{"formula": "wolframite-type nickel molybdate", "sg": "P2/c", "case": "point defect Co_Ni, 1 in 4", "xc": "r²SCAN+rVV10", "remark": "not the ground state", "total spin moment ms of the cell [μB]": 9, "maximum spin magnetic moment on a single atom [μB]": 2.583}
{"formula": "Mo2SSe2Te", "case": "point defect P_Se (site 2 of 2) in a sheet, 1 in 12", "xc": "DFT-PBEsol", "total spin moment ms of the cell [μB]": 1, "maximum spin magnetic moment on a single atom [μB]": 0.218}
{"formula": "In6AlPAs6", "sg": "Imm2", "case": "point defect Si_As (site 3 of 3), 1 in 12", "xc": "DFT-PBEsol", "remark": "doubtful", "total spin moment ms of the cell [μB]": 0.296, "maximum spin magnetic moment on a single atom [μB]": 0.040}
{"formula": "Ag2HgO4", "sg": "I41/a", "case": "neutral Ag vacancy, 28-atom cell", "xc": "DFT-PBEsol", "total spin moment ms of the cell [μB]": 3, "maximum spin magnetic moment on a single atom [μB]": 0.432}
{"formula": "CoPdNi2", "sg": "P-6m2", "case": "point defect Cu_Pd, 1 in 9", "xc": "DFT (r2SCAN)", "remark": "doubtful", "total spin moment ms of the cell [μB]": 33.7}
{"formula": "strontium orthostannate (Sr2SnO4)", "sg": "P4_2/ncm", "case": "point defect P_O (site 1 of 3), 1 in 16", "xc": "SOGGA11", "remark": "doubtful", "total spin moment ms of the cell [μB]": 0.000, "maximum spin magnetic moment on a single atom [μB]": 0.000}
{"formula": "FeTeO3F", "sg": "P2_1/c", "case": "neutral point defect V_O (site 1 of 3), 48-atom cell", "xc": "AK13", "remark": "not the ground state", "total spin moment ms of the cell [μB]": 38, "maximum spin magnetic moment on a single atom [μB]": 4.172}
{"formula": "WMnFe4", "sg": "F-43m", "case": "neutral point defect V_W, 24-atom cell", "xc": "DFT (r2SCAN)", "remark": "doubtful: two programs disagree under PBEsol", "total spin moment ms of the cell [μB]": 49.64}
{"formula": "Ba3CaFe2O9", "sg": "P-3m1", "case": "point defect Ga_Fe, 1 in 6", "xc": "DFT (r2SCAN)", "total spin moment ms of the cell [μB]": 1, "maximum spin magnetic moment on a single atom [μB]": 2.368}
{"formula": "SrTaNO2", "sg": "Pm", "case": "neutral O vacancy (site 2 of 6), 30-atom cell", "xc": "MS1", "total spin moment ms of the cell [μB]": 0.001, "maximum spin magnetic moment on a single atom [μB]": 0.000}
{"formula": "Al2BiSbO8", "sg": "Cmmm", "case": "point defect Hg_Al, 1 in 4", "xc": "DFT-PBEsol", "remark": "doubtful", "total spin moment ms of the cell [μB]": 0.024, "maximum spin magnetic moment on a single atom [μB]": 0.005}
{"formula": "MgCuVO4", "sg": "Cmcm", "case": "Hf substituting for V, 1 in 4", "xc": "N12", "total spin moment ms of the cell [μB]": 1, "maximum spin magnetic moment on a single atom [μB]": 0.226}